Computed values

Calculations on a CdPSe3/WTe2 van der Waals heterostructure with r2SCAN+rVV10 yield a binding energy of 14.89 meV/Å², a spacing of 3.75 Å and an interface dipole of 0.005 eV. Calculations on a Mo0.25W0.75S2/MoTe2 van der Waals heterostructure with r2SCAN+rVV10 yield a binding energy of 17.46 meV/Å², a spacing of 3.661 Å and an interface dipole of 0.077 eV.